{"compound": "Ag2CrO2", "space_group": "P-3m1", "method": "r²SCAN", "largest atomic moment [μB]": 2.30, "magnetisation [T]": 0.49, "size of the spin polarisation at Fermi level [%]": 84, "lead of parallel spins over the best other order [meV per magnetic atom]": 5}
{"compound": "H-type La2Si2O7", "method": "HSE", "calculated least direct gap [eV]": 6.86, "calculated band gap with spin-orbit coupling [eV]": 6.84}
{"compound": "ZnPt8", "space_group": "#139", "method": "r²SCAN", "net moment [μB/atom]": 0.0}
{"compound": "Zr2As", "space_group": "#58", "system": "(100)-oriented surface", "method": "r2SCAN+rVV10", "surface energy [J/m2]": 1.8}
{"compound": "perovskite LuLaO3", "system": "(112)-oriented surface", "method": "r²SCAN", "surface energy [J/m2]": 1.2}
{"compound": "Mg3Te2Se", "space_group": "#9", "method": "HSE06 with spin-orbit coupling", "calculated band gap [eV]": 3.0}
{"compound": "Bi2OS2", "space_group": "P4/nmm", "method": "r2SCAN+D4", "shear modulus [GPa]": 29, "Young's modulus [GPa]": 76}
{"compound": "ZrGa5ZnN7", "space_group": "#4", "system": "(301)-oriented surface", "method": "r²SCAN", "surface energy [J/m2]": 1.7}